DFT results

CaTe2O7 [No. 74]; HSE; calculated band-gap energy 2.49 eV
Ba4La6Si6O25 [No. 6]; HSE; calculated band-gap energy 4.31 eV
LiPb4GdTh6Cl36 [No. 143]; r2SCAN+rVV10; calculated band-gap energy 3.09 eV
Mg10Sb2Te7 [I-4m2]; r2SCAN+rVV10; calculated band-gap energy 1.87 eV
LiZnGaSi3S3 [No. 10]; HSE; calculated band-gap energy 1.12 eV
Pb3SnO5 [No. 26]; G0W0 with spin-orbit coupling; calculated band-gap energy 3.39 eV
ScHf2In2N2 [R-3m]; r²SCAN; calculated band-gap energy 0.00 eV
SrAu2O4 [No. 131]; r2SCAN+rVV10; calculated band-gap energy 1.79 eV
ScInAl2O6 [No. 164]; HSE; calculated band-gap energy 4.69 eV
Ba2HfTiO6 [No. 225]; r2SCANh; calculated band-gap energy 3.77 eV [expt.: BaHf0.5Ti0.5O3 (alloy, amorphous): optical gap 4.6 eV (film, direct allowed transition fit, spectroscopic ellipsometry)]
Mg8Hg3TcTe12 [P1]; HSE; calculated band-gap energy 1.91 eV
RbZr2N3 [No. 194], NSP calculation; r²SCAN; calculated band-gap energy 1.90 eV